Relaxed structures from a DFT study of the aqueous cleavage of the Si-N bond of Si(NH2)F2-NHSiH3 (a cluster model of silicon nitride) by HO2⁻ (keeping its O-O bond); 3 further explicit waters

They can include metastable forms and fragments. Learned potentials proposed many of the starting structures.

The reactants' complex (2 F, 13 H, 2 N, 5 O and 2 Si atoms, charge -1, singlet), relaxed in B3LYP-D4 in a continuum of water:
24
pbc="F F F"
N 2.423 -0.533 0.569
Si 1.416 0.002 1.823
F 1.232 -1.281 2.786
F 2.078 1.068 2.838
N -0.013 0.643 1.227
Si -1.139 1.81 1.838
O -0.406 -0.649 -1.3
O 0.484 -1.808 -1.208
O -1.46 -0.899 -3.715
O 1.121 1.394 -2.062
O -2.612 -1.478 -0.086
H -2.141 -1.582 -3.635
H 2.719 0.143 -0.136
H -0.27 0.213 0.311
H -2.452 1.189 2.152
H -0.58 2.402 3.076
H -1.372 2.879 0.835
H -2.44 -1.374 0.861
H 3.188 -1.172 0.789
H 1.204 -1.477 -0.62
H 1.307 1.874 -1.242
H -1.068 -0.821 -2.793
H -1.769 -1.165 -0.533
H 0.552 0.621 -1.774

The products' complex (2 F, 13 H, 2 N, 5 O and 2 Si atoms, charge -1, singlet), relaxed in B3LYP-D4 in a continuum of water:
24
pbc="F F F"
N 2.036 0.644 1.321
Si 1.706 -0.768 0.366
F 2.123 0.052 -1.073
F 1.404 -1.699 1.797
N -0.955 0.964 -1.731
Si -2.585 0.664 -2.252
O 2.918 -1.9 -0.13
O 3.197 -3.06 0.698
O -1.871 -0.467 1.615
O 0.139 -1.061 -0.139
O -0.499 2.039 1.348
H 2.644 1.356 0.923
H -2.681 -0.494 1.085
H -0.292 1.252 -2.453
H -3.333 0.099 -1.102
H -2.534 -0.321 -3.36
H -3.323 1.864 -2.734
H 0.391 1.605 1.339
H 2.228 0.526 2.313
H -0.184 -0.439 -0.845
H 2.577 -2.936 1.449
H -1.16 -0.782 1.001
H -0.84 1.579 -0.919
H -1.107 1.282 1.486

An intermediate (2 F, 13 H, 2 N, 5 O and 2 Si atoms, charge -1, singlet), relaxed in B3LYP-D4 in a continuum of water:
24
pbc="F F F"
N -0.125 1.525 0.576
Si 0.171 -0.192 0.753
F -1.495 -0.482 0.999
F 1.869 0.085 0.414
N 0.56 -0.975 2.252
Si -0.538 -1.683 3.372
O 0.256 -1.128 -0.7
O -0.924 -1.818 -1.17
O 2.575 0.98 -2.077
O -0.062 2.028 -2.179
O -1.695 0.028 -2.986
H 0.645 2.149 0.815
H -0.988 1.88 0.983
H 0.855 1.716 -2.337
H 0.266 -2.224 4.502
H -1.514 -0.715 3.942
H -1.328 -2.811 2.809
H -2.602 0.344 -2.854
H -0.163 1.891 -1.193
H 1.548 -1.034 2.492
H -1.114 0.797 -2.732
H 2.71 0.207 -2.645
H -1.275 -1.173 -1.844
H 2.368 0.607 -1.193

An intermediate (2 F, 13 H, 2 N, 5 O and 2 Si atoms, charge -1, singlet), relaxed in B3LYP-D4 in a continuum of water:
24
pbc="F F F"
N 2.01 0.984 0.052
Si 0.413 -0.207 0.097
F 1.167 -1.046 1.408
F -0.165 0.769 -1.216
N -0.409 0.887 1.301
Si -0.011 0.99 2.974
O -0.969 -1.35 -0.009
O -2.181 -0.937 0.697
O -2.216 -0.016 -2.802
O 1.219 -1.243 -1.061
O -0.134 -1.969 -3.328
H 1.762 1.973 0.139
H 2.661 0.772 0.813
H 1.636 -2.003 -0.635
H 1.431 1.236 3.261
H -0.765 2.133 3.561
H -0.402 -0.236 3.717
H -0.925 -1.396 -3.281
H 2.529 0.878 -0.823
H -0.746 1.764 0.904
H -1.827 -0.117 1.15
H -1.541 0.29 -2.158
H 0.366 -1.732 -2.506
H -2.903 -0.426 -2.255

An intermediate (2 F, 13 H, 2 N, 5 O and 2 Si atoms, charge -1, singlet), relaxed in B3LYP-D4 in a continuum of water:
24
pbc="F F F"
N -0.819 -0.657 1.312
Si -0.392 0.898 0.611
F -0.341 0.16 -0.98
F -0.383 1.628 2.181
N -1.554 2.042 0.017
Si -2.231 2.131 -1.563
O 1.78 -2.728 0.659
O 1.347 -2.177 1.922
O 3.087 -0.613 -0.306
O -0.121 -2.55 -1.44
O 1.265 1.224 0.434
H -1.338 -1.29 0.704
H -1.295 -0.605 2.212
H 0.544 -1.6 1.669
H -1.232 2.399 -2.631
H -2.981 0.911 -1.965
H -3.196 3.265 -1.565
H -1.887 2.731 0.688
H 3.134 -0.637 -1.274
H 2.335 -1.987 0.276
H -0.251 -1.583 -1.379
H 0.481 -2.732 -0.688
H 1.637 1.685 1.2
H 2.413 0.087 -0.094

An intermediate (2 F, 13 H, 2 N, 5 O and 2 Si atoms, charge -1, singlet), relaxed in B3LYP-D4 in a continuum of water:
24
pbc="F F F"
N -1.965 1.329 -0.818
Si -0.278 0.352 -0.799
F 0.539 1.863 -0.694
F -0.218 0.485 -2.5
N 1.497 -0.53 -0.871
Si 2.96 0.493 -0.737
O -0.224 0.377 0.964
O -0.841 -0.784 1.628
O 1.237 -2.316 1.495
O -1.085 -1.153 -0.912
O -3.255 0.159 1.655
H -2.509 1.136 -1.663
H -2.544 1.055 -0.008
H -1.22 -1.43 0.023
H 3.022 1.413 -1.889
H 2.941 1.194 0.559
H 4.135 -0.413 -0.78
H -2.322 -0.243 1.726
H -1.834 2.343 -0.77
H 1.527 -1.081 -1.736
H 1.5 -1.229 -0.104
H 0.404 -1.746 1.64
H -3.325 0.775 2.398
H 1.855 -2.049 2.191

An intermediate (2 F, 13 H, 2 N, 5 O and 2 Si atoms, charge -1, singlet), relaxed in B3LYP-D4 in a continuum of water:
24
pbc="F F F"
N -0.969 -0.994 -1.088
Si -0.973 0.583 0.057
F -2.489 0.863 -0.53
F -1.065 1.986 1.009
N -0.803 -0.407 1.471
Si -1.014 0.143 3.11
O 0.297 1.305 -0.768
O 0.971 0.62 -1.87
O -0.786 0.53 -3.776
O 2.179 -1.049 1.58
O 3.169 -0.22 -0.847
H -1.128 -0.732 -2.069
H -0.08 -1.5 -1.069
H 1.238 -0.797 1.519
H -2.33 0.785 3.356
H 0.049 1.09 3.519
H -0.923 -1.064 3.973
H 3.761 0.543 -0.769
H -1.71 -1.651 -0.824
H -0.887 -1.417 1.36
H 2.567 -0.742 0.724
H -0.063 0.643 -3.072
H 2.308 0.146 -1.268
H -1.318 1.336 -3.727

An intermediate (2 F, 13 H, 2 N, 5 O and 2 Si atoms, charge -1, singlet), relaxed in B3LYP-D4 in a continuum of water:
24
pbc="F F F"
N -0.158 0.603 -1.639
Si 0.796 0.357 -0.074
F 0.646 2.053 0.187
F 0.874 -1.312 -0.469
N 2.512 0.495 -0.036
Si 3.448 1.923 0.226
O -2.758 0.868 0.359
O -2.668 0.194 -0.942
O -2.662 -2.315 -0.401
O -0.206 0.081 1.233
O -1.063 -2.474 1.763
H -0.055 1.542 -2.034
H 0.083 -0.074 -2.369
H 3.036 -0.364 -0.19
H 4.879 1.517 0.18
H 3.2 2.559 1.546
H 3.241 2.963 -0.815
H -1.712 -2.474 1.006
H -1.226 0.457 -1.414
H -0.416 -0.865 1.429
H -1.609 -2.462 2.563
H -2.701 -1.31 -0.617
H -3.581 -2.594 -0.281
H -1.901 0.632 0.786

A reactant or product on its own (2 F, 3 H, 1 N, 2 O and 1 Si atoms, singlet), relaxed in B3LYP-D4 in a continuum of water:
9
pbc="F F F"
N -0.579 -0.862 -1.377
Si 0.343 -0.099 -0.224
F 1.181 -1.151 0.637
F 1.405 0.891 -0.886
O -0.585 0.792 0.823
O 0.273 1.47 1.786
H -0.938 -0.376 -2.197
H -1.082 -1.727 -1.184
H -0.018 1.061 2.623
